Computed values

| crystal | symmetry | functional | remark | mixing enthalpy with respect to Amm2 Hf3ZrO8 and Amm2 Ti3ZrO8 [meV/atom] |
|---|---|---|---|---|
| HfTi2ZrO8 | Amm2 | vdW-DF-cx | doubtful: it includes the strain energy of another functional's geometry | 40.84 |